DFT results

- LaBiS [P4/nmm]: r²SCAN+rVV10 interband ε$_2$ at 3 eV 9.5, interband ε$_2$ at 5 eV 8.9
- Mg$_2$RhZn [Pm, monoclinic]: r²SCAN interband ε$_2$ at 3 eV 14, interband ε$_2$ at 5 eV 5.3
- Ta$_2$NbRh$_3$ [Pmma, orthorhombic]: r²SCAN interband ε$_2$ at 3 eV 19, interband ε$_2$ at 5 eV 14
- CaIr4P3 [P4/mmm]: r²SCAN interband ε$_2$ at 0.5 eV 18, interband ε$_2$ at 0.75 eV 15, interband ε$_2$ at 1 eV 14, interband ε$_2$ at 1.25 eV 15, interband ε$_2$ at 1.5 eV 24, interband ε$_2$ at 2 eV 20
- Sr2PtAg [P4/mmm]: r²SCAN interband ε$_2$ at 0.5 eV 7.0, interband ε$_2$ at 0.75 eV 2.5, interband ε$_2$ at 1 eV 3.1, interband ε$_2$ at 1.25 eV 5.4, interband ε$_2$ at 1.5 eV 13, interband ε$_2$ at 2 eV 17
- Zr$_3$RuCu$_2$ [P4/mmm, tetragonal]: r²SCAN interband ε$_2$ at 3 eV 11, interband ε$_2$ at 5 eV 12
- Ba$_2$SrMg [P4mm, tetragonal]: r²SCAN interband ε$_2$ at 3 eV 4.3, interband ε$_2$ at 5 eV 1.5
- Sr2Ge2Bi [Cmmm]: r²SCAN+rVV10 interband ε$_2$ at 3 eV 13, interband ε$_2$ at 5 eV 6.9
- Nb$_4$SiC$_3$ MAX phase: r²SCAN interband ε$_2$ at 3 eV 14, interband ε$_2$ at 5 eV 11
- CaYPdGa [Amm2, orthorhombic]: r²SCAN interband ε$_2$ at 3 eV 5.7, interband ε$_2$ at 5 eV 5.9
- cubic Laves phase YbCo$_2$: r²SCAN interband ε$_2$ at 3 eV 10, interband ε$_2$ at 5 eV 6.3
- YPd$_4$GaAl$_2$ [R$\bar{3}$m, rhombohedral]: r²SCAN interband ε$_2$ at 3 eV 5.7, interband ε$_2$ at 5 eV 6.4
- Y$_6$Ir$_5$Zn [Immm, orthorhombic]: r²SCAN interband ε$_2$ at 0.5 eV 115, interband ε$_2$ at 0.75 eV 74, interband ε$_2$ at 1 eV 43, interband ε$_2$ at 1.25 eV 26, interband ε$_2$ at 1.5 eV 16, interband ε$_2$ at 2 eV 9.0
- SrRh$_2$ [P6$_3$/mmc, hexagonal]: r²SCAN interband ε$_2$ at 0.5 eV 65, interband ε$_2$ at 0.75 eV 73, interband ε$_2$ at 1 eV 35, interband ε$_2$ at 1.25 eV 28, interband ε$_2$ at 1.5 eV 30, interband ε$_2$ at 2 eV 18
- Sc4MgZnAl2 [R-3m]: r²SCAN interband ε$_2$ at 0.5 eV 29, interband ε$_2$ at 0.75 eV 18, interband ε$_2$ at 1 eV 15, interband ε$_2$ at 1.25 eV 23, interband ε$_2$ at 1.5 eV 33, interband ε$_2$ at 2 eV 23
- L12 TaIr3 [Pm-3m]: r²SCAN interband ε$_2$ at 0.5 eV 4.0, interband ε$_2$ at 0.75 eV 17, interband ε$_2$ at 1 eV 25, interband ε$_2$ at 1.25 eV 34, interband ε$_2$ at 1.5 eV 24, interband ε$_2$ at 2 eV 26